| Formula | Space group | Theory | Result |
|---|---|---|---|
| La3Ni4Ga4 | No. 217 | r2SCAN | Bader volume averaged over La sites 22.9 Å^3; Bader volume averaged over Ni sites 15.1 Å^3; Bader volume averaged over Ga sites 19.8 Å^3 |
| CaNi2Ir3 | No. 191 | r2SCAN | elastic constant C11 318 GPa; elastic constant C12 155 GPa; elastic constant C13 136 GPa; elastic constant C33 361 GPa; elastic constant C44 92.6 GPa |